formula, symmetry, method, "electrons per atom (filled shells, V 3d)", "band centre from the valence band top (filled shells, V 3d) [eV]", "electrons per atom (filled shells, F 2p)", "band centre from the valence band top (filled shells, F 2p) [eV]"
CsGeVF6, P1, r2SCAN+U, 3.0, -2.32, 5.6, -4.88